| formula | space group | case | functional | remark | highest Γ-point phonon frequency [cm⁻¹] |
|---|---|---|---|---|---|
| ordered W0.5Mo0.5Te2 | #187 | - | LDA | without LO-TO splitting | 295 |
| Al3BN4 | #215 | - | LDA | without LO-TO splitting | 774 |
| HfSSe | - | atomically thin sheet, strained +2.25% along both in-plane axes | LDA | without LO-TO splitting | 299 |
| CaF2-type CoSi2 | - | -0.8% equibiaxial strain in (001) | PBEsol | without LO-TO splitting | 351 |